Computed values

At the RPBE level, the Σ3 (22-1)/(001)[1-10] asymmetric tilt grain boundary in CsCl-type RhAl (remark: not checked against measurements) shows a grain boundary energy of 1.074 J/m2.
According to RPBE, the asymmetric 54.0° grain boundary (-2 -11 8)/(-4 -1 2) (Σ63) in fcc Ir (remark: not checked against measurements; a lower structure may exist) has a grain boundary energy of 1.82 J/m2.
According to r²SCAN, the Σ9 (111)/(-1-15)[1-10] asymmetric tilt grain boundary in diamond-cubic C (remark: not checked against measurements; the boundary was relaxed in a higher electronic state) has a grain boundary energy of 3.309 J/m2 and a ΔV/A of 0.29 Å.
According to GGA-PBEsol, the Σ53 (6-41)[11-2] symmetric tilt grain boundary in bcc Mo (remark: the same calculation in r2SCAN missed its lab check) has a grain boundary energy of 2.154 J/m2.
According to GGA-PBEsol, the (301) twin boundary in MnP-type NiSi (remark: not checked against measurements) has a grain boundary energy of 0.727 J/m2.
At the r²SCAN level, bcc-W ATGB Σ3 (774)/(558) (tilt axis [1-10]) (remark: this method missed its lab check) shows a grain boundary energy of 2.517 J/m2 and a ΔV/A of 0.33 Å.
According to RPBE, the (41-53) twin boundary in hcp Ru (remark: the same calculation in r2SCAN missed its lab check) has a grain boundary energy of 2.004 J/m2.
According to GGA-PBEsol, the Σ67 (337)[1-10] symmetric tilt grain boundary in diamond-cubic Si (remark: not checked against measurements; a lower structure may exist; may depend on the cell's size) has a grain boundary energy of 0.532 J/m2.
According to RPBE, the Σ61 (650)[001] symmetric tilt grain boundary in fcc Al (remark: the same calculation in r2SCAN missed its lab check) has a grain boundary energy of 0.312 J/m2.
According to RPBE, Σ3 [1-10]((55-1)/(117)) asymmetric tilt GB of fcc Rh (remark: the same calculation in r2SCAN missed its lab check) has a grain boundary energy of 0.925 J/m2.
At the GGA-PBEsol level, the Σ97 (978)[11-2] symmetric tilt grain boundary in bcc Ta (remark: the same calculation in r2SCAN missed its lab check; may depend on the cell's size) shows a grain boundary energy of 1.484 J/m2.
According to RPBE, the C11b-phase WSi2 bicrystal boundary of symmetric tilt type, with grain boundary plane (113) and rotation axis [1-10] (remark: not checked against measurements) has a grain boundary energy of 1.875 J/m2.
According to r²SCAN, the Σ9 (111)/(-1-15)[1-10] asymmetric tilt grain boundary in L12 Al3Sc (remark: not checked against measurements) has a grain boundary energy of 0.876 J/m2 and a ΔV/A of 0.38 Å.
According to r²SCAN, the Σ7 (321)[-111] symmetric tilt grain boundary in fluorite NiSi2 (remark: not checked against measurements) has a grain boundary energy of 0.98 J/m2 and a ΔV/A of 0.40 Å.
According to GGA-PBEsol, the Σ11 (110) twist grain boundary in fcc Cu (remark: the same calculation in r2SCAN missed its lab check) has a grain boundary energy of 0.991 J/m2.
At the RPBE level, the Σ = 19 (532)[-111] symmetrical tilt boundary in CsCl-type RuAl (remark: not checked against measurements; may depend on the cell's size) shows a grain boundary energy of 1.299 J/m2.